formula	space group	system	functional	remark	result
BaSrZr2O6	Cmcm, no. 63	+1.6% biaxial strain in the (001) plane, other dimensions held	DFT (r2SCAN)	-	strain energy 8.035 meV/atom; average of the two in-plane principal stresses (tension taken as positive) 5.741 GPa
WMo6C7	Cm, no. 8	+1% biaxial strain in the (100) plane	PET-OMat-S (machine-learned potential)	-	strain energy 4.235 meV/atom; average of the two in-plane principal stresses (tension taken as positive) 6.496 GPa
Mg3B2O6	Pnnm	-1.5% biaxial strain in the (010) plane	PET-OMat-S (machine-learned potential)	-	strain energy 4.354 meV/atom; average of the two in-plane principal stresses (tension taken as positive) -4.986 GPa
MnFeCo6	P4/mmm, no. 123	-2.4% uniaxial strain along [110], other dimensions held	DFT (LDA)	doubtful	strain energy 10.64 meV/atom
TaNbO5	P2/m	+1.2% biaxial strain in the (001) plane	DFT (r2SCAN)	-	strain energy 0.601 meV/atom; average of the two in-plane principal stresses (tension taken as positive) 0.774 GPa
NaCoZr2F11	C2/m, no. 12	-2% uniaxial strain along [010]	PET-OMat-S (machine-learned potential)	-	strain energy 2.320 meV/atom; stress along the uniaxial loading direction (positive for tension) -2.578 GPa
SiC	P-6m2, no. 187	+2% uniaxial strain along [1-100], other dimensions held	rev-vdW-DF2	-	strain energy 8.704 meV/atom; stress along the uniaxial loading direction (positive for tension) 10.02 GPa
Ge2STe	Cm, no. 8	-3% biaxial strain in the (100) plane	MACE-MPA-0 (machine-learned potential)	-	strain energy 9.044 meV/atom; average of the two in-plane principal stresses (tension taken as positive) -1.822 GPa
SrBi2O6	P-31m, no. 162	+3% uniaxial strain along [0001]	BLYP	-	strain energy 2.650 meV/atom; stress along the uniaxial loading direction (positive for tension) 1.651 GPa
Se	P3_121, no. 152	+3% shear strain between [11-20] and [1-100]	PBE+D3	-	strain energy 0.697 meV/atom; shear stress σs 0.291 GPa
defect chalcopyrite CdAl2S4	I-4	+2.4% biaxial strain in the (110) plane, other dimensions held	PET-MAD-S 1.6 (machine-learned potential)	-	strain energy 8.583 meV/atom; average of the two in-plane principal stresses (tension taken as positive) 2.375 GPa
hcp Au	-	+0.5% biaxial strain in the (11-20) plane	DFT-PBE	-	strain energy -0.289 meV/atom; average of the two in-plane principal stresses (tension taken as positive) -0.280 GPa